DFT results

Ti3NbFe2 (P4/mmm, no. 123)
functional: DFT-LDA
E_form: -0.4 eV per atom

TaPd9Ga2 (I4/mmm, no. 139), I4/mmm ordering, 67% unlike pairs
functional: r2SCAN meta-GGA
E_form: -0.5 eV per atom

MnNiTe2O8 (P-3m1, no. 164)
functional: HSE12s
remark: doubtful: the cell is unstable against strain in DFT
elastic modulus C11: 143.6 GPa
elastic modulus C12: 200.9 GPa
elastic modulus C13: 59.75 GPa
elastic modulus C33: 225.8 GPa
elastic modulus C44: 23.70 GPa

BaVS3 (Cmc21)
functional: SevenNet-0 (machine-learned potential)
E_form: -1.4 eV per atom

Ti2Ta5 (R-3m)
functional: EAM (force field)
remark: without LO-TO splitting
highest optical phonon frequency at Γ: 249 cm⁻¹

ordered GaTe0.5S0.5 (P4/mmm, no. 123)
functional: r2SCAN meta-GGA
density ρ: 5.710 g/cc
⟨dNN⟩: 2.789 Å
a-axis length: 3.944 Å
unit cell dimension c: 5.591 Å
average nearest-neighbor distance at the 6-coordinate Ga site: 2.791 Å

Mn2Fe5Pt (Imm2, no. 44), in the unit cell of Mn2Fe5Ni
functional: HSE06 hybrid DFT
remark: doubtful: the cells may be in different spin or electronic states, so their differences needn't come from the stated change
near-Fermi-level density of states (DOS, window half-width ≈ 0.2 eV): 0.587 states/eV per atom

MgTaCo4Ga2 (P4/mmm, no. 123), +2.25% [110] uniaxial strain
functional: r2SCAN meta-GGA
volume: 13 Å³/atom

W2Si3Ge (Amm2)
functional: AM05
remark: doubtful: it includes the strain energy of another functional's geometry
E_form: -0.1 eV per atom

Cd2Al2Se3Te2 (P-3m1, no. 164)
functional: vdW-DF
calculated band gap: 1.0 eV

ordered YNi4Si0.5Ge0.5 (Immm, no. 71), (001) biaxial strain, ε = +2%
functional: r2SCAN meta-GGA
a-axis length: 5.119 Å
cell length b: 8.047 Å
unit cell dimension c: 8.076 Å
density ρ: 7.468 g/cc
⟨dNN⟩: 2.432 Å
minimum distance from Ni to its nearest neighbors: 2.354 Å

SnPbMg2Se2Te2 (P3m1)
functional: DFT (PBEsol)
calculated band gap: 0.9 eV

U2Cu2In (P4/mbm, no. 127)
functional: DFT (PBEsol)
remark: not the ground state
elastic modulus C44: 54.22 GPa

Ga5NPAs3 (P1), P1 order with 40% unlike pairs
functional: DFT (PBEsol)
remark: doubtful: it relaxed to a cell whose proportions differ from the given one's by over 8%
total energy minus that of the Cm configuration in which 42% of pairs are unlike: 2.782 meV/atom

Ba4TiRuO8 (Cmmm, no. 65), -0.5% [010] uniaxial strain
functional: r2SCAN meta-GGA
maximum atom-resolved spin moment: 1.415 Bohr magnetons
strain energy: 0.246 meV/atom
applied uniaxial stress (σ > 0 for tension): -0.807 GPa

CrMnPt4Al2 (P4/mmm, no. 123), in the unit cell of CrMnRh4Al2
functional: DFT (PBEsol)
remark: doubtful
MAE per atom (> 0 for easy axis): -0.089 meV/atom
magnetocrystalline anisotropy energy density (positive for an easy axis): -1.081 MJ/m³